r²SCAN+rVV10 on rescaled r²SCAN geometries run on RhAl (Pm-3m), Br trapped at a vacancy of Rh, Br next to 8 Al and 6 Rh (remark: not checked against measurements; the small cell strains the interstitial, raising its energy) finished: interstitial Br–vacancy binding energy without zero-point correction (positive = attractive) = 5.43 eV, zero-point-corrected vacancy binding energy E_bind of interstitial Br (ZPE from r2SCAN, positive when binding is favorable) = 5.45 eV
r²SCAN run on titanium monosilicide (TiSi) (Pnma), bromine trapped by the titanium vacancy, Br coordination: 4 Si + 4 Ti, off-lattice host Si (remark: not checked against measurements; the lowest interstitial has a host atom off its site, which may take a high barrier to reach; in the undisturbed crystal it would dissolve less, bind to vacancies more strongly and perhaps move faster; the small cell strains the interstitial, raising its energy) finished: interstitial Br–vacancy binding energy without zero-point correction (positive = attractive) = 4.67 eV, ZPE-corrected binding energy of interstitial bromine to the vacancy (positive for attraction) = 4.67 eV
RPBE on rescaled r²SCAN geometries run on ruthenium monosilicide (RuSi) (Pm-3m), bromine trapped by the silicon vacancy, Br with 8 Ru and 6 Si neighbors (remark: not checked against measurements; the small cell strains the interstitial, raising its energy) finished: interstitial Br–vacancy binding energy without zero-point correction (positive = attractive) = 5.62 eV, zero-point-corrected vacancy binding energy E_bind of interstitial Br (ZPE from r2SCAN, positive when binding is favorable) = 5.62 eV
PBEsol on rescaled r²SCAN geometries run on scandium trialuminide (Al3Sc) (Pm-3m), bromine trapped by the aluminum vacancy, Br with 4 Sc and 8 Al neighbors (remark: not checked against measurements) finished: interstitial Br–vacancy binding energy without zero-point correction (positive = attractive) = 4.00 eV, zero-point-corrected vacancy binding energy E_bind of interstitial Br (ZPE from r2SCAN, positive when binding is favorable) = 4.00 eV